Computed values

r²SCAN predicts that the ZrNi$_4$In (111) surface (space group #216) has a specific surface energy of 1.83 J/m2.
r²SCAN gives the (111) face of manganese (Mn) (space group #213) a specific surface energy of 1.87 J/m2.
r2SCAN+rVV10 predicts that the InGa$_2$N$_3$ (110) surface (space group #36) has a specific surface energy of 2.00 J/m2.
r²SCAN gives the HfTiRu$_2$ (102) surface (space group #123) a specific surface energy of 2.63 J/m2.
r2SCAN+rVV10 predicts that the Ni$_4$Pt$_5$ (11$\bar{2}$) surface (space group #12) has a specific surface energy of 2.24 J/m2.
r2SCAN+rVV10 predicts that the Ag$_8$Hg$_3$Sn$_4$WSe$_{16}$ (100) surface (space group #1) has a specific surface energy of 0.26 J/m2.
r2SCAN+rVV10 predicts that the Y$_4$AlN$_3$ (10$\bar{1}$2) surface (space group #194) has a specific surface energy of 1.63 J/m2.
r2SCAN+rVV10 gives the Sc$_3$TiO$_6$ (111) surface (space group #206) a specific surface energy of 1.27 J/m2.
r²SCAN gives the HfNi$_4$Pd (331) surface (space group #216) a specific surface energy of 2.49 J/m2.
r²SCAN gives the InAl$_2$Sb$_3$ (101) surface (space group #9) a specific surface energy of 0.58 J/m2.
r2SCAN+U+rVV10 predicts that the (01-12) surface of Mn3WO6 (space group R-3) has a specific surface energy of 1.13 J/m2.
r2SCAN+rVV10 gives the K$_2$HgSnSe$_4$ (100) surface (space group #121) a specific surface energy of 0.34 J/m2.
r²SCAN gives the Y$_7$HfPd$_8$Bi$_8$ (110) surface (space group #216) a specific surface energy of 1.08 J/m2.
r²SCAN gives the (001) surface of Ag2SiS3 (space group P21/c) (remark: may be polar) a specific surface energy of 0.65 J/m2.
r²SCAN predicts that the antiperovskite Fe$_3$RhN (310) surface has a specific surface energy of 1.98 J/m2.
r²SCAN predicts that the PtSn$_7$W$_8$O$_{32}$ (110) surface (space group #5) has a specific surface energy of 0.40 J/m2.
r²SCAN predicts that the (01-11) surface of Ba2(CN2)F2 (space group P-3m1) has a specific surface energy of 0.31 J/m2.
PBEsol predicts that the C15 CaPt$_2$ (100) surface has a specific surface energy of 1.48 J/m2.
r²SCAN predicts that the (112) surface of SrSm2FeS5 (space group I4/mcm) has a specific surface energy of 0.57 J/m2.
r²SCAN predicts that the (211) surface of Mg4Ag3Al (space group Im-3m) has a specific surface energy of 0.99 J/m2.
r²SCAN predicts that the ZnSnAsP (121) surface (space group #24) has a specific surface energy of 0.77 J/m2.
r²SCAN predicts that the Nb$_6$OsPd (110) surface (space group #139) has a specific surface energy of 2.37 J/m2.
r²SCAN predicts that the (301) surface of ScZr2Ga2 (space group P4/mbm) has a specific surface energy of 1.83 J/m2.
r²SCAN predicts that the (11-23) surface of Zn4SeS3 (space group R3m) has a specific surface energy of 0.67 J/m2.